Simulation summary

* LaZn (111)/CaCrO4 (110) interface: r²SCAN+rVV10 with HSE06 band edges (remark: this method failed a lab check: a barrier's change between two metals on one substrate) E_c − E_F at the interface 0.187 eV, E_F − E_v at the interface 3.37 eV
* Dy (10-10)/CaHCl (001) interface: r²SCAN+rVV10 with HSE06 band edges (remark: this method failed a lab check: a barrier's change between two metals on one substrate; 4f levels left out) E_c − E_F at the interface 0.635 eV, E_F − E_v at the interface 4.29 eV
* I4/mcm W5Si3(100) on Fm-3m CaO(100): r²SCAN+rVV10 with HSE06 band edges (remark: this method failed a lab check: a barrier's change between two metals on one substrate) E_c − E_F at the interface 1.98 eV, E_F − E_v at the interface 3.33 eV
* V2AlC (0001)/GeAsSe (001) interface: r²SCAN+rVV10 with HSE06 band edges (remark: this method failed a lab check: a barrier's change between two metals on one substrate) E_c − E_F at the interface 1.19 eV, E_F − E_v at the interface 1.08 eV
* LaAlO3 (10−14)–Ni (001) interface: r²SCAN+rVV10 with HSE06 band edges E_c − E_F at the interface 1.72 eV
* Ru (0001)/NaYS2 (0001) interface: r²SCAN+rVV10 with HSE06 band edges (remark: this method failed a lab check: a barrier's change between two metals on one substrate) E_c − E_F at the interface 2.68 eV, E_F − E_v at the interface 0.503 eV
* P4/nmm CuMnAs(100) on P-3m1 MgCl2(0001): r²SCAN+rVV10 with HSE06 band edges (remark: this method failed a lab check: a barrier's change between two metals on one substrate) E_c − E_F at the interface 1.80 eV, E_F − E_v at the interface 5.20 eV
* NiAl (110)/RbMnF3 (110) interface: r²SCAN+rVV10 with HSE06 band edges (remark: this method failed a lab check: a barrier's change between two metals on one substrate) E_c − E_F at the interface 2.46 eV, E_F − E_v at the interface 3.03 eV
* Fe3Si (111)/La2O2Se (0001) interface: r²SCAN+rVV10 with HSE06 band edges (remark: this method failed a lab check: a barrier's change between two metals on one substrate) E_c − E_F at the interface 1.30 eV, E_F − E_v at the interface 1.96 eV
* CoPt (100)/Y3GaO6 (110) interface: r²SCAN+rVV10 with HSE06 band edges (remark: this method failed a lab check: a barrier's change between two metals on one substrate) E_c − E_F at the interface 2.50 eV, E_F − E_v at the interface 2.94 eV
* Pm-3m PrCd(110) on R-3 Zn2SiO4(11-20): r²SCAN+rVV10 with HSE06 band edges (remark: this method failed a lab check: a barrier's change between two metals on one substrate; 4f levels left out) E_c − E_F at the interface 1.25 eV, E_F − E_v at the interface 3.61 eV
* Fm-3m Pt(111) on P63/mmc LaSeF(0001): r²SCAN+rVV10 with HSE06 band edges (remark: this method failed a lab check: a barrier's change between two metals on one substrate) E_c − E_F at the interface 0.730 eV, E_F − E_v at the interface 1.72 eV